With r2SCAN+rVV10, we obtain for CaP2O6N2H6 (space group P-3) an E_f of -1.68 eV per atom. With derived from HSE06, and from the study of self-trapping (r2SCAN, with the carrier's self-interaction removed), with any spin-orbit correction, we obtain for Zn2(NH2)F3 (space group P21) a theoretical band gap (including any spin-orbit correction) minus the self-trapped hole level depth of 2.98 eV. With DFT-r2SCAN, we obtain for GaAl3P4 (space group P3m1) a net spin moment of 0.00 μB/atom. With DFT-r2SCAN, we obtain for Cs3W2Si2N8 (space group I-42d) an E_f of -0.80 eV per atom.